Computed values

HSE06+D3(BJ) gives C18H14O2Se2 (P-1) ((010) plane strained biaxially by +1.5%, remaining dimensions unchanged) an electron effective mass of 1.24 electron masses.

DFT-r2SCAN predicts that Rb2CsNbO4 (I-42m) (sheared by +1.5% between the [001] and [100] axes) has an electron effective mass of 0.53 electron masses.